r²SCAN+rVV10 run on polar orthorhombic (Pca21) HfO2 with Be on 9.38% of the cation sites and compensating vacancies on 4.69% of the O sites, stress-free, one quasi-random Hf29Be3O61 cell, single domain, axis 1 the long one and 3 along the polarization as counted from fluorite (remark: the polar phase is strongly distorted; a more distorted form of the stress-free polar phase is lower) finished: clamped-ion piezoelectric constant e33 = 0.49 C/m², e33^int = -1.20 C/m², frozen-ion elastic constant C33 = 448 GPa
r²SCAN+rVV10 run on wurtzite-structure Al0.67Sc0.33N with 2.08% of its cation sites occupied by La, unstressed single-domain crystal, disorder represented by a single Al31Sc16LaN48 quasirandom cell finished: clamped-ion piezoelectric constant e33 = -0.51 C/m², e33^int = 3.05 C/m², frozen-ion elastic constant C33 = 360 GPa
r²SCAN+rVV10 run on HfO2 (polar orthorhombic Pca2₁) doped with Ca on 3.12% of the cation sublattice and charge-balanced by vacancies on 1.56% of O sites, (111) film, -1% biaxial strain, Hf31CaO63 SQS cell, single domain, axis 1 = long axis, axis 3 ∥ P (fluorite reference) finished: clamped-ion piezoelectric constant e33 = 0.58 C/m², e33^int = -2.03 C/m², frozen-ion elastic constant C33 = 455 GPa
r²SCAN+rVV10 run on Hf0.5Zr0.5O2 (polar orthorhombic Pca2₁) doped with Be on 3.12% of the cation sublattice and charge-balanced by vacancies on 1.56% of O sites, (001) film, -2% biaxial strain, Zr16Hf15BeO63 SQS cell, single domain, axis 1 = long axis, axis 3 ∥ P (fluorite reference) (remark: functionals disagree widely) finished: clamped-ion piezoelectric constant e33 = 0.63 C/m², e33^int = -1.57 C/m²
r²SCAN+rVV10 run on wurtzite GaN with 12.5% Mg and 12.5% Ti on the cation sublattice, unstressed single-domain crystal, disorder represented by a single Ga36Mg6Ti6N48 quasirandom cell finished: clamped-ion piezoelectric constant e33 = -0.87 C/m², e33^int = 1.98 C/m², frozen-ion elastic constant C33 = 413 GPa
r²SCAN+rVV10 run on Pca2₁ Hf0.5Zr0.5O2 with 12.5% Ti on the cation sites, (111) film, 0% biaxial strain, Hf14Zr14Ti4O64 SQS cell, single domain, axis 1 = long axis, axis 3 ∥ P (fluorite reference) finished: clamped-ion piezoelectric constant e33 = 0.66 C/m², e33^int = -2.92 C/m², frozen-ion elastic constant C33 = 442 GPa
r²SCAN+rVV10 run on wurtzite GaN with 6.25% Zn and 2.08% Mo on the cation sublattice, unstressed single-domain crystal, disorder represented by a single Ga44Zn3MoN48 quasirandom cell finished: clamped-ion piezoelectric constant e33 = -0.88 C/m², e33^int = 1.66 C/m², frozen-ion elastic constant C33 = 453 GPa
r²SCAN+rVV10 run on wurtzite GaN with Mg on 8.33% of the cation sites and Zr on 8.33% of the cation sites, (0001) film at -2% biaxial strain, one quasi-random Ga40Mg4Zr4N48 cell, single domain finished: clamped-ion piezoelectric constant e33 = -0.93 C/m², e33^int = 1.86 C/m², frozen-ion elastic constant C33 = 450 GPa